[HSEsol] Cu₂CdSiSe₃Te(0 1 0) surface (Cm, No. 8), 4.1-Å-thick slab: EA = 3.72 eV
[HSE06+D3] BiSb₃Se₄Te₂ (Cm, No. 8), two-dimensional structure, 3 layers thick (remark: doubtful): EA = 4.59 eV
[BEEF-vdW] Cs₂HgClBr₃(1 0 0) surface (Immm, No. 71), 8.2-Å-thick slab: EA = 4.03 eV
[mTASK] ordered Sr₀.₂Ca₀.₈S(1 0 0) surface (C2/m, No. 12), 11.6-Å-thick slab: EA = 0.81 eV
[rVV10] ordered Hf₀.₅Zr₀.₅Se₁.₅Te₀.₅ (C2/m, No. 12), two-dimensional structure, 2 layers thick (remark: doubtful: the cells may differ in a second way, such as a distortion that only some of them made, so their differences needn't come from the stated change): EA = 5.17 eV
[PBEsol] NaBi₂NbO₆(0 1 0) surface (P2₁/c, No. 14), 6.0-Å-thick slab: EA = 3.06 eV
[HSE12] InGeTe (R-3m, No. 166), two-dimensional structure, 1-layer: EA = 4.63 eV
[LAK] B2PSb (R3m), (11-20) surface, 6.9 Å film: EA = 4.57 eV
[BEEF-vdW] Ga₃PAs₂(1 1 0) surface (Cmc2₁, No. 36), 11.6-Å-thick slab: EA = 4.00 eV
[r2SCAN] Be₂ZnTe₃(0 1 0) surface (Cc, No. 9), 18.3-Å-thick slab: EA = 3.23 eV
[r2SCAN+D3(BJ)] Hf₂SnS₆ (P-31m, No. 162), two-dimensional structure, 1-layer: EA = 5.76 eV
[HSE06] Tl2CdGeS4 (I-42m), (100) surface, 3.8 Å film: EA = 4.58 eV
[HSE06] Zn₃S₂Se(10-10) surface (P31m, No. 157), 5.8-Å-thick slab: EA = 3.16 eV
[PBEsol] BaPdO₃(1 0 0) surface (C2/m, No. 12), 19.5-Å-thick slab: EA = 2.46 eV
[PBEsol] MgPb3S3Se (Cm), (010) surface, 4.1 Å film: EA = 2.90 eV
[r2SCAN] Hg₂SiS₄(1 0 0) surface (I-42m, No. 121), 8.7-Å-thick slab: EA = 4.29 eV
[r2SCAN] lithium iodide (LiI) (Fm-3m, No. 225), (1 1 0) slab, 6.3-Å-thick slab: EA = 1.89 eV [measured: LiI (Fm-3m): electron affinity = 1.4 eV]
[HSE06] Cs₂KIrH₆(1 1 0) surface (Fm-3m, No. 225), 12.4-Å-thick slab: EA = 1.31 eV
[r2SCAN] HgZn4S4Se (Imm2), (100) surface, 7.8 Å film: EA = 4.05 eV
[r2SCAN] hexagonal lanthana(10-11) surface, 11.8-Å-thick slab: EA = 0.85 eV [measured: La2O3 (P-3m1): electron affinity = 1.9 eV]
[MS0] BeZnS₂(1 1 0) surface (I-42d, No. 122), 7.2-Å-thick slab: EA = 2.71 eV
[HSE06] Mo2SeTe3 (Cm), sheet, 1 layer (remark: doubtful): EA = 3.88 eV
[PBEsol] Bi₃AsSe₃(0 1 0) surface (P2₁/m, No. 11), 10.5-Å-thick slab: EA = 4.59 eV
[r2SCAN+rVV10] In3SeF7, Cl substituting for F (site 1 of 3) in a sheet, 1 in 21 (remark: doubtful): EA = 4.17 eV
[rVV10] H₂Cd₂O₃ (P-3m1, No. 164), two-dimensional structure, 2 layers thick: EA = 3.37 eV
[HSE06] zinc(II) oxide (ZnO) (Pbca, No. 61), (0 0 1) slab, 8.4-Å-thick slab: EA = 4.05 eV [measured: ZnO (hexagonal, P63mc): electron affinity = 4.57 eV]
[r2SCAN+D3(BJ)] ordered MoS₁.₄Se₀.₂Te₀.₄ (Cm, No. 8), two-dimensional structure, 1-layer (remark: doubtful): EA = 4.14 eV
[PBEsol] Mg2HfO4 (C2/m), (110) surface, 12.6 Å film: EA = 2.45 eV
[r2SCAN+rVV10] CaBiO₂I(1 1 0) surface (Cmcm, No. 63), 15.7-Å-thick slab: EA = 2.03 eV
[N12] Na2CN2 (C2/m), (010) surface, 19.8 Å film: EA = 1.43 eV
[SCAN+rVV10] InGaS₂Se (Cmc2₁, No. 36), two-dimensional structure, 2 layers thick: EA = 4.56 eV
[vdW-DF3-opt2] cubic calcium fluoride(3 1 1) surface, 11.4-Å-thick slab: EA = 2.04 eV